Calculated properties

## Be3CdTe4 [P-43m, cubic]
DFT (LDA) results
energy relative to the composition-weighted average of CdTe and BeTe in their F-43m forms: 59.31 meV/atom